Calculated properties

* tetragonal FeZnGaGe in P4_2nm, no. 102: DFT (r2SCAN) formation energy 0.03 eV atom⁻¹
* cubic La3Th in Pm-3m, no. 221: DFT (r2SCAN) total magnetic moment per atom 0.00 μB/atom
* orthorhombic Rb5Li8Mg6H8F17 in Amm2, no. 38: hybrid DFT (HSE06) calculated smallest direct band-gap energy E_g,dir 5.43 eV, calculated band gap including spin-orbit coupling 3.79 eV
* La3Te4 in I-43d: Eliashberg theory (on r2SCAN's linear response, with PBEsol's spin-orbit correction) ξ_0 (clean limit, r2SCAN + any SOC correction) 30 nm, λ × mean-squared phonon energy from r2SCAN (SOC correction included, if any) 81 meV², logarithmic average phonon frequency ω_log 8.3 meV